First-principles data

At the r2SCAN level, rhombohedral Eu₂Au₆Al₃ in R3̄c shows a Vzz(Eu) of 4.81 ×10²¹ V/m², a quadrupole asymmetry parameter for europium of 0.00, an absolute value of the nuclear quadrupole coupling constant of europium of 105 MHz, a highest nuclear quadrupole resonance frequency of europium of 31.5 MHz, a Vzz(Al) of -1.34 ×10²¹ V/m² and a quadrupole asymmetry parameter for aluminum of 0.57.

According to r2SCAN, TiPd4Pt in Cmmm has a Vzz(Ti) of 0.43 ×10²¹ V/m², a quadrupole asymmetry parameter for titanium of 0.04, an absolute value of the nuclear quadrupole coupling constant of titanium of 2.56 MHz and a highest nuclear quadrupole resonance frequency of titanium of 0.549 MHz.